Calculated properties

O$_{\mathrm{i}}^{0}$ in HfSiC$_2$ (Cmc2$_1$) (biaxial ε$_∥$ = +1.5%, (10$\bar{1}$0) plane in the ordered lattice's basis, cell size 32 atoms, μ$_i$ at pure-element values) was studied in PBE (remark: doubtful: it includes the strain energy of another functional's geometry), where its formation energy equals -1.63 eV.
V$_{\mathrm{Ga}}^{0}$ (4-fold site) in NaGa$_4$ (I4/mmm) (25-atom simulation cell, Ga-rich chemical potentials) was studied in PBEsol, where its formation energy equals 1.04 eV.
V$_{\mathrm{Si}}^{0}$ in pyrite-type SiP$_2$ (24-atom simulation cell, P-rich chemical potentials) was studied in vdW-DF-cx (remark: doubtful: it includes the strain energy of another functional's geometry), where its formation energy equals 2.53 eV.
V$_{\mathrm{O}}^{0}$ (site 4 of 5) in K$_2$TaNbO$_6$ (Pm) (vs. pure elements, 30 atoms/cell) was studied in PBEsol, where its formation energy equals 5.40 eV.
Within PET-OMat-S (machine-learned potential), V$_{\mathrm{Sn}}^{0}$ in Si$_2$GeSn (P3m1) (vs. pure elements, 36 atoms/cell) is found to have a formation energy of 1.69 eV.
V$_{\mathrm{W}}^{0}$ (next to 4 Ta and 4 W) in D03 TaW$_3$ (32-atom simulation cell, Ta-rich chemical potentials) was studied in PET-MAD-S 1.6 (machine-learned potential), where its formation energy equals 2.73 eV.
Within optB88-vdW, V$_{\mathrm{Cu}}^{0}$ in sulvanite Cu$_3$NbS$_4$ (P$\bar{4}$3m) (vs. pure elements, 32 atoms/cell) is found to have a formation energy of 1.08 eV.
Ga$_{\mathrm{i}}^{0}$ in MnGa$_4$ (Im$\bar{3}$m) (30-atom simulation cell, Mn-rich chemical potentials) was studied in SCAN (remark: doubtful: it includes the strain energy of another functional's geometry), where its formation energy equals 1.02 eV.
Within SevenNet-0 (machine-learned potential), V$_{\mathrm{Cu}}^{0}$ (site 2 of 2) in Cu$_2$GaAlS$_4$ (I$\bar{4}$) (+2.25% biaxial (001) strain, 32-atom supercell, elemental reference states) is found to have a formation energy of 0.27 eV.
Within PET-OMat-S+D3(BJ) (machine-learned potential), Li$_{\mathrm{i}}^{0}$ in In$_4$Se$_3$S (P3m1) (vs. pure elements, 32 atoms/cell) is found to have a formation energy of -1.22 eV.
Within r²SCAN+rVV10+SOC, Ta$_{\mathrm{Sn}}^{0}$ in Ba$_2$TaSnO$_6$ (P4/mmm) (vs. pure elements, 40 atoms/cell) (remark: doubtful: it includes the strain energy of another functional's geometry) is found to have a formation energy of -2.82 eV.
A neutral Se vacancy in orthorhombic SiSe2 (Ibam) (36-atom cell, Si-rich) was studied in PBE+D4 (remark: doubtful: it includes the strain energy of another functional's geometry), where its formation energy equals 1.55 eV.
Within PBE+D3, V$_{\mathrm{Te}}^{0}$ (site 3 of 6) in a sheet of BiSb$_3$Te$_6$ (vs. pure elements, 20 atoms/cell) (remark: doubtful: it includes the strain energy of another functional's geometry) is found to have a formation energy of 1.82 eV.
Within r2SCAN, V$_{\mathrm{C}}^{0}$ in RuC$_2$ (Pmmn) (24-atom simulation cell, Ru-rich chemical potentials) is found to have a formation energy of 2.81 eV.
Within PBE+D3(BJ), In$_{\mathrm{P}}^{0}$ in InAlP$_2$ (P$\bar{4}$m2) (vs. pure elements, 32 atoms/cell) (remark: doubtful: it includes the strain energy of another functional's geometry) is found to have a formation energy of 3.45 eV.
Within LDA, a neutral Co vacancy in B20 CoSi (P213) (32-atom cell, Si-rich) (remark: doubtful: it includes the strain energy of another functional's geometry) is found to have a formation energy of 0.36 eV.
Within PBE, Te$_{\mathrm{Zn}}^{0}$ in CsLaZnTe$_3$ (Cmcm) (vs. pure elements, 36 atoms/cell) is found to have a formation energy of 1.95 eV.
V$_{\mathrm{O}}^{0}$ (next to 3 In and 1 Zn) in InGaZnO$_4$ (R3m) (vs. pure elements, 28 atoms/cell) was studied in SevenNet-0+D3(BJ) (machine-learned potential), where its formation energy equals 4.76 eV.
V$_{\mathrm{Bi}}^{0}$ (5-fold site) in BiCl (C2/m) (24-atom simulation cell, Cl-rich chemical potentials) was studied in LDA (remark: doubtful: it includes the strain energy of another functional's geometry), where its formation energy equals 0.03 eV.
Within SevenNet-l3i5 (machine-learned potential), V$_{\mathrm{Se}}^{0}$ in TaWS$_2$Se$_2$ (P$\bar{6}$m2) (vs. pure elements, 24 atoms/cell) (remark: doubtful: it includes the strain energy of another functional's geometry) is found to have a formation energy of 2.40 eV.
Mg$_{\mathrm{Ca}}^{0}$ in hexagonal Laves phase CaMg$_2$ (36-atom simulation cell, Mg-rich chemical potentials) was studied in LDA (remark: doubtful: it includes the strain energy of another functional's geometry), where its formation energy equals 0.37 eV.
Within PET-MAD-S 1.6 (machine-learned potential), V$_{\mathrm{Li}}^{0}$ in LiTi$_3$S$_6$ (P$\bar{3}$m1) (vs. pure elements, 40 atoms/cell) (remark: doubtful: it includes the strain energy of another functional's geometry) is found to have a formation energy of 1.75 eV.
A neutral Nb vacancy (VNb) in C3HfNbW2 (R3m) (28-atom supercell, elemental reference states) was studied in PBE, where its formation energy equals 4.74 eV.
V$_{\mathrm{Ta}}^{0}$ in HfTa$_2$Si$_6$ (C222) (vs. pure elements, 36 atoms/cell) was studied in PET-MAD-S 1.6 (machine-learned potential), where its formation energy equals 4.11 eV.
Within PBE, H$_{\mathrm{i}}^{0}$ in wurtzite BAs (P6$_3$mc) (36-atom simulation cell, As-rich chemical potentials) is found to have a formation energy of 2.18 eV.
In$_{\mathrm{Y}}^{0}$ in YScInN$_3$ (P3m1) (vs. pure elements, 24 atoms/cell) was studied in PBEsol, where its formation energy equals 3.95 eV.
Within r2SCAN, V$_{\mathrm{Zr}}^{0}$ in HfZrO$_4$ (I4$_1$/a) (vs. pure elements, 24 atoms/cell) is found to have a formation energy of 16.91 eV.
Within PET-OMat-S (machine-learned potential), H$_{\mathrm{i}}^{0}$ in Hf$_4$ZrN$_5$ (C2/m) (vs. pure elements, 30 atoms/cell) is found to have a formation energy of 1.24 eV.
V$_{\mathrm{Ta}}^{0}$ (next to 5 C and 1 Si) in Ta$_3$NbC$_3$Si (Immm) (vs. pure elements, 32 atoms/cell) was studied in PBE, where its formation energy equals 1.00 eV.
F$_{\mathrm{i}}^{0}$ in InAs (32-atom simulation cell, As-rich chemical potentials) was studied in WC (remark: doubtful: it includes the strain energy of another functional's geometry), where its formation energy equals -2.24 eV.
A neutral Ag-on-Tc antisite in AgTcO4 (I41/a) (24-atom cell, from the pure elements) was studied in LDA, where its formation energy equals 10.00 eV.
Ag$_{\mathrm{S}}^{0}$ in Ag$_2$S (Cmcm) (biaxially strained by -1% in the (001) plane, supercell of 24 atoms, sulfur-rich) was studied in PBE+D3(BJ) (remark: doubtful: it includes the strain energy of another functional's geometry), where its formation energy equals 1.45 eV.